First-principles data

crystal	case	theory	remark	wavenumber of the stiffest harmonic H mode [1/cm]	Bader net charge on hydrogen [e]
a-In-Zn-O (In:Zn = 1:5) containing an H_i defect	q = -1, d(H–Zn) = 1.71, 1.74, 1.75 Å, shortest d(H–O) = 2.47 Å	r2SCAN meta-GGA	a learned potential made the glass; this method's wavenumbers just missed their lab check	1600	-0.46
H interstitial in amorphous In-Ga-Zn-O (In:Ga:Zn = 1:2:1)	charge -1, H coordinated by Ga at 1.60 Å and Zn at 2.09 Å, nearest-neighbour O of H at 2.38 Å	r2SCAN meta-GGA	a learned potential made the glass; this method's wavenumbers just missed their lab check	1694	-0.44
a-Ga-Zn-O (Ga:Zn = 1:1) containing an H_i defect	defect charge -1, H bridging two Zn at 1.66 and 1.88 Å, H to nearest O 2.56 Å	r2SCAN meta-GGA	a learned potential made the glass; this method's wavenumbers just missed their lab check	1426	-0.45
one H sitting in an O vacancy of amorphous In-Ga oxide having In:Ga = 1:2	charge -1, H coordinated by Ga at 1.70 Å and In at 2.00 Å, nearest-neighbour O of H at 2.35 Å	r2SCAN meta-GGA	a learned potential made the glass; this method's wavenumbers just missed their lab check	1538	-0.50
O vacancy occupied by a single H atom in amorphous In-Ga-Zn-O (In:Ga:Zn = 4:1:1)	defect charge +1, H bridging two In at 1.85 and 2.19 Å, H to nearest O 2.61 Å	r2SCAN meta-GGA	a learned potential made the glass; this method's wavenumbers just missed their lab check	1332	-0.46
one hydrogen atom at an oxygen vacancy site in a-InGaZnO4 (cooling rate of 270 K/ps)	charge -1, H coordinated by Ga at 1.68 Å and Zn at 1.79 Å, nearest-neighbour O of H at 2.38 Å	r2SCAN meta-GGA	a learned potential made the glass; this method's wavenumbers just missed their lab check	1544	-0.47
O vacancy occupied by a single H atom in amorphous In-Sn-Zn-O (In:Sn:Zn = 1:1:1)	Sn–H configuration (1.76 Å), 2.82 Å between H and the closest O, charge state q = +1	r2SCAN meta-GGA	a learned potential made the glass; this method's wavenumbers just missed their lab check	1666	-0.40
H interstitial in amorphous In-Ga-Zn-O (In:Ga:Zn = 1:3:6)	defect charge -1, H bridging two Zn at 1.68 and 1.72 Å, H to nearest O 2.66 Å	r2SCAN meta-GGA	a learned potential made the glass; this method's wavenumbers just missed their lab check	1414	-0.42
interstitial H in amorphous In-Zn oxide (In:Zn = 2:1)	charge -1, with H bonded to Zn at 1.63 Å, In at 2.09 Å, and 2.49 Å from the nearest O	r2SCAN meta-GGA	a learned potential made the glass; this method's wavenumbers just missed their lab check	1536	-0.42
H interstitial in amorphous In-Ga-Zn-O (In:Ga:Zn = 1:3:2)	charge -1, H coordinated by Zn at 1.63 Å and Ga at 1.80 Å, nearest-neighbour O of H at 2.51 Å	r2SCAN meta-GGA	a learned potential made the glass; this method's wavenumbers just missed their lab check	1641	-0.46
an O vacancy holding one H in amorphous In-Ga oxide (In:Ga = 1:1)	charge +1, with H bonded to Ga at 1.56 Å, Ga at 2.08 Å, and 2.39 Å from the nearest O	r2SCAN meta-GGA	a learned potential made the glass; this method's wavenumbers just missed their lab check	1930	-0.43
an O vacancy holding one H in amorphous In-Zn oxide (In:Zn = 1:3)	charge +1, with H bonded to Zn at 1.75 Å, Zn at 1.78 Å, Zn at 2.18 Å, and 2.90 Å from the nearest O	r2SCAN meta-GGA	a learned potential made the glass; this method's wavenumbers just missed their lab check	1250	-0.47
O vacancy occupied by a single H atom in amorphous In-Ga-Zn-O (In:Ga:Zn = 3:1:2)	defect charge +1, H bridging two Zn at 1.65 and 1.72 Å, H to nearest O 2.82 Å	r2SCAN meta-GGA	a learned potential made the glass; this method's wavenumbers just missed their lab check	1441	-0.44
H interstitial in amorphous In-Ga-Zn-O (In:Ga:Zn = 2:2:1)	defect charge -1, H bridging two In at 1.89 and 1.92 Å, H to nearest O 2.62 Å	r2SCAN meta-GGA	a learned potential made the glass; this method's wavenumbers just missed their lab check	1556	-0.48
interstitial H in amorphous In-Ga oxide (In:Ga = 3:1)	charge -1, with H bonded to In at 1.69 Å, and 2.28 Å from the nearest O	r2SCAN meta-GGA	a learned potential made the glass; this method's wavenumbers just missed their lab check	1933	-0.34
a-In-Sn-O (In:Sn = 9:1) containing an H_i defect	q = -1, d(H–In) = 1.89, 2.27, 2.34 Å, shortest d(H–O) = 2.46 Å	r2SCAN meta-GGA	a learned potential made the glass; this method's wavenumbers just missed their lab check	1333	-0.46